First-principles data

[DFT-r2SCAN] amorphous indium-zinc oxide (5:1 In:Zn), O atom (bonded to 3 In and 1 Zn; 3.21 Å from the defect) at an O vacancy holding one H (charge +1; as H on metal; the missing O was bonded to 4 In and 1 Zn; nearest metals Zn at 1.9 Å, In at 2.4 Å, In at 2.6 Å, In at 2.8 Å and In at 2.8 Å) (remark: not checked against measurements; a learned potential made the glass; without the cell's charged background, about 0.2 eV higher per unit of positive charge; with the core hole its sign may differ): O 1s binding energy shift in the initial-state approximation, relative to the O mean in the pristine film = 0.44 eV, O 1s binding energy shift in the initial-state approximation, relative to the same atom without the defect = 0.08 eV
[ωB97M-V without VV10//ωB97X-D3(BJ)] gaseous ZnEt(NEtMe), name: ethyl(ethylmethylamido)zinc (remark: not checked against measurements): static electronic polarizability (αxx + αyy + αzz)/3 = 14.9 Å3